| formula | space group | system | method | result |
|---|---|---|---|---|
| MgPt₆B₃ | Cm, No. 8 | - | r2SCAN | computed band gap 0.00 eV |
| KCa₂Cd₂Sb₃ | Pnma, No. 62 | - | r2SCAN+rVV10 | per-atom electron population of the occupied Sb(5p) states 4.8; band center ε_5p − E_VBM of occupied Sb states -2.09 eV |
| Na₂Mg₃Cl₈ | R-3m, No. 166 | - | HSE06 | computed band gap 6.58 eV |
| TiCo4Rh | F-43m | - | r2SCAN | optical reflectivity R at 450 nm 55 %; optical reflectivity R at 550 nm 55 %; optical reflectivity R at 633 nm 62 %; optical reflectivity R at 650 nm 62 % |
| ScMn₄Si₂ | Cmmm, No. 65 | - | r2SCAN | magnetic moment per atom 0.00 Bohr magnetons per atom |
| Y4AgGa12 | Im-3m | - | r2SCAN | L* (CIELAB colour) 85; colour parameter a* 0.00; CIELAB yellow-blue coordinate b* -1; CIELAB chroma C* 1 |
| TaNb₅ | Cmmm, No. 65 | - | r2SCAN | reflection dip wavelength λ_dip 600 nm; reflectivity at the dip 50 % |
| Sr2MgPd3Zn4 | P-4m2 | - | r2SCAN | absorption cross section per unit volume of a small sphere in water from 400 to 700 nm 31 μm²/μm³; absorption cross section per unit volume of a small sphere in water from 700 to 1350 nm 4.0 μm²/μm³ |
| Rb₂UOS₃ | Immm, No. 71 | - | r2SCAN+rVV10 shifted to the HSE06 gap | computed absorption threshold measured from the band-gap energy 0.02 eV; optical absorption edge at 10 μm⁻¹ (direct transitions only) 2.04 eV; ideal solar cell efficiency η (thickness L = 0.5 μm, direct absorption) 28.6 % |
| Ta4NbRu | Cmmm | 99Ru Mössbauer spectrum | r2SCAN | δ(Ru) relative to metallic Ru 0.04 mm/s; Ru quadrupole interaction eQV_zz 0.37 mm/s; principal component of the electric field gradient at the ruthenium site 4.79 ×10²¹ V/m²; EFG asymmetry parameter η at the Ru site 0.43 |
| Rb₂PbPdF₆ | Fm-3m, No. 225 | - | HSE06 | computed band gap 3.19 eV |
| Sr₄GaAl | P4/mmm, No. 123 | - | r2SCAN | absorption cross section per unit volume of a small sphere in water from 400 to 700 nm 44 μm²/μm³; absorption cross section per unit volume of a small sphere in water from 700 to 1350 nm 7.3 μm²/μm³ |
| CsK₂SbI₆ | R3, No. 146 | - | r2SCAN+rVV10 | E_f -1.14 eV per atom |
| Rh₂SbTe₃ | Pm, No. 6 | - | r2SCAN | Im ε_inter at ħω = 0.5 eV 17; Im ε_inter at ħω = 0.75 eV 9.4; Im ε_inter at ħω = 1 eV 8.7; Im ε_inter at ħω = 1.25 eV 11; Im ε_inter at ħω = 1.5 eV 13; Im ε_inter at ħω = 2 eV 17 |
| Ba4Zn3Bi8 | P-4m2 | - | r2SCAN+rVV10 | per-atom electron population of the occupied Ba(5p) states 6.0; mean energy of the filled barium 5p states measured from the Fermi level -13.59 eV; per-atom electron population of the occupied Zn(3d) states 10; mean energy of the filled zinc 3d states measured from the Fermi level -7.55 eV; per-atom electron population of the occupied Bi(6s) states 1.9; mean energy of the filled bismuth 6s states measured from the Fermi level -10.52 eV |
| Cs₂InVBr₆ | Fm-3m, No. 225 | - | r2SCAN+U+rVV10 | principal component of the electric field gradient at the cesium site 0.34 ×10²¹ V/m²; EFG asymmetry parameter η at the Cs site 0.05; Cs quadrupolar coupling magnitude 0.028 MHz; highest ν_NQR(Cs) 0.006 MHz; principal component of the electric field gradient at the indium site -0.07 ×10²¹ V/m²; EFG asymmetry parameter η at the In site 0.69 |